Simulation summary

r2SCAN+rVV10 gives MnAlO3(OH) (space group Pm) a magnetic moment of 0.0 μB/atom.

r2SCAN+rVV10 gives CaBi2SiO6 (space group P2_12_12_1) a magnetic moment of 0.0 μB/atom.

r2SCAN+rVV10 gives MgVSe2 (space group Pmma) a magnetic moment of 0.0 μB/atom.

r2SCAN+rVV10 gives FeNbTe (space group F-43m) a magnetic moment of 0.3 μB/atom.